cubic scandium(III) oxide, hydrogen interstitial defect (Hᵢ), net charge +1 e; r2SCAN meta-GGA (remark: such values missed their lab check, which had only other elements); defect-induced change in the 2p binding energy of one scandium atom 3.9 Å from the center of the defect (initial-state model, relative to the perfect crystal): 0.32 eV